At the optB88-vdW level, the (001) surface of TaPd3 [Pmmn] (9.7 Å film) shows a work function of 4.9 eV.
According to AM05, the point defect v_Si⁰ (site 4 of 6) in Si₁₁C [No. 115] (48-atom cell) has a density of states within about 0.4 eV of the Fermi level of 0.132 states/eV per atom.